Pd3Ag (P63/mmc), (0001) surface, 6.9 Å film by vdW-DF-cx (remark: doubtful: it includes the strain energy of another functional's geometry) → γ_surf 1.67 J/m²
Ir (R-3m), (10-11) surface, 11.7 Å film by MEAM (force field) → γ_surf 2.89 J/m²
Pu2O2S (P-3m1), (11-20) surface, 7.6 Å film by PBEsol+SOC → γ_surf 1.07 J/m²
Sc4FeCo3 intermetallic (I4/mmm, tetragonal), (100) surface plane, slab thickness = 10.8 Å by PET-OMat-S (machine-learned potential) → γ_surf 1.58 J/m²
In4P3As (P3m1), (11-20) surface, 8.4 Å film by SOGGA (remark: doubtful: it includes the strain energy of another functional's geometry) → γ_surf 0.56 J/m²
strontium arsenide(100) (Immm, orthorhombic), slab thickness = 11.4 Å by r2SCAN → γ_surf 0.78 J/m²
Cs3Rb2AuBi2 intermetallic (R-3m, rhombohedral), (10-10) surface plane, slab thickness = 5.5 Å by PET-OMat-S (machine-learned potential) → γ_surf 0.16 J/m²
LuMn2Ge2 (I4/mmm), (100) surface, 5.8 Å film by r2SCAN (remark: doubtful) → γ_surf 1.56 J/m²
Zr2RhNi6 (C2/m), (001) surface, 12.0 Å film by BEEF-vdW (remark: doubtful: it includes the strain energy of another functional's geometry) → γ_surf 2.18 J/m²
Zr5C4N(010) (Immm, orthorhombic), slab thickness = 4.6 Å by PET-OMAD-S (machine-learned potential) → γ_surf 1.68 J/m²
TiPdAl intermetallic (P6_3/mmc, hexagonal), (10-10) surface plane, slab thickness = 15.4 Å by r2SCAN+SOC (remark: doubtful: it includes the strain energy of another functional's geometry) → γ_surf 2.06 J/m²
ordered InP0.5As0.5(11-20) (P-6m2, hexagonal), slab thickness = 7.7 Å by r2SCAN → γ_surf 0.41 J/m²